| formula | system | theory | remark | O 1s BE shift (initial state only) vs. mean O BE of the defect-free film [eV] | initial-state chemical shift of the O 1s XPS binding energy from the same atom's defect-free value [eV] |
|---|---|---|---|---|---|
| amorphous InGaZnO4 of low density (5.24 g/cm³) | O atom (bonded to 1 Ga and 3 Zn; 3.22 Å from the defect) at an O vacancy holding one H (charge -1; as H on metal; the missing O was bonded to 1 Ga and 2 Zn; nearest metals Zn at 1.3 Å, Zn at 1.6 Å, Ga at 1.7 Å, In at 3.1 Å and Zn at 3.5 Å) | r2SCAN | not checked against measurements; a learned potential made the glass; metals trap two of the electrons, and in HSE06 such forms are almost never as stable as charge +1; without the cell's charged background, about 0.2 eV higher per unit of positive charge; with the core hole its sign may differ | 0.26 | -0.02 |